- Ge₂BiSbTe₅ in Cm: DFT-PBEsol (remark: doubtful: the cell and its end members may not have kept one structure) ΔE_mix vs. Cm Ge₂Bi₂Te₅ and Cm Ge₂Sb₂Te₅ 2.264 meV atom⁻¹